Calculated properties

Crystal; System; Theory; Remark; Shortest edge of the pseudocubic cell [Å]; Middle edge of the pseudocubic cell [Å]; Longest edge of the pseudocubic cell [Å]
t-phase Hf₀.₅Zr₀.₅O₂ (P42/nmc) with 12.5% Er (cation-site basis) and 3.12% compensating O vacancies (O-site basis); stress-free, one quasi-random Hf14Zr14Er4O62 cell; DFT-r2SCAN; not checked against measurements; 5.119; 5.136; 5.148
O-deficient, Mg-doped monoclinic Hf₀.₅Zr₀.₅O₂ (P21/c), 3.12% of cation sites holding Mg and 1.56% of O sites empty for charge neutrality; clamped to the polar phase's (111) plane at +3% biaxial strain, in its own lowest orientation, one quasi-random Zr16Hf15MgO63 cell; DFT-PBEsol; not checked against measurements; 4.975; 5.133; 5.336
tetragonal (P42/nmc) HfO2 with uncompensated vacancies on 3.12% of the O sites; clamped to the polar phase's (111) plane at 0% biaxial strain, in its own lowest orientation, Hf32O62 cell; r2SCAN+rVV10; not checked against measurements; 5.051; 5.051; 5.169
antipolar orthorhombic Hf₀.₅Zr₀.₅O₂ (space group Pbca) in which yttrium and germanium substitute for 12.5% and 6.25% of the cations, respectively, and 3.12% of the oxygen sites are left empty to compensate; stress-free, one quasi-random Hf13Zr13Y4Ge2O62 cell; r2SCAN+rVV10; not checked against measurements; 5.042; 5.107; 5.239
O-deficient, Sr-doped monoclinic ZrO₂ (P21/c), 3.12% of cation sites holding Sr and 1.56% of O sites empty for charge neutrality; clamped to the polar phase's (001) plane at +3% biaxial strain, in its own lowest orientation, one quasi-random Zr31SrO63 cell; DFT (LDA); not checked against measurements; 5.082; 5.172; 5.379
non-polar orthorhombic (Pbcn) HfO2 with Sc on 6.25% of the cation sites and F on 3.12% of the anion sites; stress-free, one quasi-random Hf30Sc2O62F2 cell; DFT-r2SCAN; not checked against measurements; 4.904; 5.226; 5.739
tetragonal (P42/nmc) ZrO2 with Fe on 6.25% of the cation sites and compensating vacancies on 1.56% of the O sites; stress-free, one quasi-random Zr30Fe2O63 cell; DFT-r2SCAN; not checked against measurements; 5.090; 5.090; 5.215
O-deficient, Ba-doped monoclinic Hf₀.₅Zr₀.₅O₂ (P21/c), 6.25% of cation sites holding Ba and 3.12% of O sites empty for charge neutrality; clamped to the polar phase's (111) plane at +2% biaxial strain, in its own lowest orientation, one quasi-random Hf15Zr15Ba2O62 cell; DFT (LDA); not checked against measurements; 4.927; 5.112; 5.300
P42/nmc tetragonal Hf₀.₅Zr₀.₅O₂ containing 6.25% titanium on the metal sites; clamped to the polar phase's (111) plane at -3% biaxial strain, in its own lowest orientation, one quasi-random Hf15Zr15Ti2O64 cell; DFT (LDA); "not checked against measurements; the tetragonal cell is distorted, and is tetragonal only on average"; 5.056; 5.062; 5.184
Hf₀.₅Zr₀.₅O₂ (Pca2₁) doped with Ge at 6.25% of the cation sublattice; clamped to the polar phase's (001) plane at +3% biaxial strain, in its own lowest orientation, one quasi-random Hf15Zr15Ge2O64 cell; r2SCAN+rVV10; "not checked against measurements; the best-oriented polar phase is strongly distorted"; 4.947; 5.168; 5.436
P42/nmc tetragonal ZrO₂ containing 37.5% titanium on the metal sites; stress-free, one quasi-random Zr20Ti12O64 cell; DFT (LDA); "not checked against measurements; the tetragonal cell is distorted, and is tetragonal only on average"; 4.919; 4.958; 5.171
m-phase Hf₀.₅Zr₀.₅O₂ (P21/c) with a germanium content of 6.25% of all cations; stress-free, one quasi-random Hf15Zr15Ge2O64 cell; r2SCAN+rVV10; not checked against measurements; 5.103; 5.141; 5.323